First-principles data

CaNiAsN (P4/nmm) by r2SCAN => a-axis lattice constant 3.691 Å, lattice parameter c 8.667 Å
MnAuO3 (P21/m), (1 0 0) face, film 13.3 angstroms in thickness by PBEsol (remark: not the ground state) => net magnetic moment μ 0.66 Bohr magnetons per atom
Ga5ScN6 (C2/m) by BEEF-vdW => electron band mass 0.38 m_0
PtNi3 (I4/mmm), (1 0 0) face, film 7.2 angstroms in thickness by HSE06 (remark: doubtful: the cells may be in different spin or electronic states, so their differences needn't come from the stated change) => workfunction 4.49 eV